Simulation summary

crystal; method; minimum Hf-Hf separation [Å]; shortest Hf-O distance [Å]; minimum O-O separation [Å]
(-122) twin boundary of monoclinic HfO2; r2SCAN; 3.13; 1.94; 2.41